rev-vdW-DF2 run on adsorbed CH₂CH₂OH on Rh(111) with preadsorbed Cl at 6.0 atoms/nm², surface cell area 1.01 nm² finished: shortest interfacial C–Rh bond, adsorbate C to surface Rh = 2.10 Å, shortest interfacial O–Rh bond, adsorbate O to surface Rh = 2.15 Å, longest intra-adsorbate C-H bond length = 1.11 Å, intra-adsorbate C–C bond length = 1.51 Å, d(C–O) in the adsorbate = 1.46 Å, d(O–H) in the adsorbate = 1.00 Å
rev-vdW-DF2 run on C₂H₂* on Al/Rh-terminated RhAl(110) finished: shortest interfacial C–Rh bond, adsorbate C to surface Rh = 2.11 Å, shortest interfacial C–Al bond, adsorbate C to surface Al = 2.24 Å, d(C–H) in the adsorbate = 1.10 Å, intra-adsorbate C–C bond length = 1.40 Å